First-principles data

r2SCAN with HSE06 band edges gives F on the S site (F_S) in Ag2Ga2TeS3 (space group C2) (4c site at fractional coordinates (0.25, 0.71, 0.7), growth optimized for forming this defect) a formation energy E_f of the defect with charge +1 for a Fermi level at the top of the valence band of 0.04 eV, a formation energy E_f of the defect with charge 0 for a Fermi level at the top of the valence band of 1.74 eV and a formation energy E_f of the defect with charge -1 for a Fermi level at the top of the valence band of 3.07 eV. r2SCAN+rVV10 with HSE06 band edges predicts that a Cu-site vacancy (V_Cu) in AgCuCdSiTe4 (space group I-4) has a (0/-) thermodynamic transition level above the valence band edge of 0.04 eV and a (0/-) thermodynamic transition level below the conduction band edge of 1.13 eV. r2SCAN+rVV10 predicts that ordered CdTe0.75S0.25(100) surface (space group Pmn2_1) (outermost layer Cd2TeS, subsurface Cd, from the bulk band edges) has an ionization energy of 5.6 eV. r2SCAN with HSE06 band edges predicts that Ba vacancy in BaZrO3 (space group R-3c) (in the growth that favours it most) has a defect formation enthalpy with the Fermi energy at midgap of 0.36 eV. HSE06 gives the (100) surface of CaNb2O6 (space group Pbcn) (ending in O over Nb, from the bulk band edges) an ionization energy of 9.0 eV. r2SCAN+U predicts that weberite-type Na2NiCrF7(011) surface (outermost layer 2 F (out of 3 F), subsurface F, from the bulk band edges) has an ionization energy of 7.5 eV. r2SCAN gives Li2MgBr4(010) surface (space group Cmmm) (outermost layer a half layer of MgBr2, subsurface Br, from the bulk band edges) a conduction band minimum below the vacuum level of 1.9 eV. r2SCAN gives a dilute Sb solute in D019 Co3Pt (space group P63/mmc) (remark: it replaces Pt; with a chemical potential of -0.47 eV for the replaced atom) a dissolution energy from the elemental solute of 0.76 eV.